When the Ca-S pair (Ca_Ga–S_N) in GaN (charge 0, C3v symmetry) is calculated with PBEsol at r2SCAN's lattice, the average S–Ga bond length over 3 bonds to the defect S is 2.227 Å.